- Ti3C2F (P-4m2): PBEsol E_f -0.90 eV/atom
- hafnium(IV) selenide (P21/c): MACE-MPA-0 (machine-learned potential) E_f -1.17 eV/atom
- YGe2SbTe5 (P3m1): r2SCAN (remark: doubtful: it includes the strain energy of another functional's geometry) E_f -0.49 eV/atom
- Ba2HfTaO6 (P4/mmm): r2SCAN (remark: doubtful: it includes the strain energy of another functional's geometry) E_f -3.45 eV/atom
- Sn2GeSi (C2/m): PBE E_f 0.12 eV/atom
- CeFeCoP2 (I-4m2): PET-OMat-S (machine-learned potential) E_f -1.01 eV/atom
- ScHf4N5 (I4/m): MACE-MPA-0 (machine-learned potential) E_f -1.89 eV/atom
- Co2NiPtSi8 (I4/mmm): PBEsol E_f -0.55 eV/atom
- MgCd2ZnTe3S (P1): PBEsol E_f -0.56 eV/atom
- CsAlS2 (C2/c): LDA E_f -1.47 eV/atom
- Zr6CN5 (P-3m1): r2SCAN E_f -1.85 eV/atom
- Na2BrCl (P4/mmm): PBEsol E_f -1.76 eV/atom
- CrVO4-type PVO4 (Cmcm): PBE (remark: not the ground state) E_f -2.15 eV/atom
- ZrGeSi4N8 (Pm): PBEsol (remark: doubtful: it includes the strain energy of another functional's geometry) E_f -0.96 eV/atom
- TaNb7C2N2 (Pm): PBEsol E_f -0.77 eV/atom
- MgB2TiO6 (R-3): PBEsol E_f -2.78 eV/atom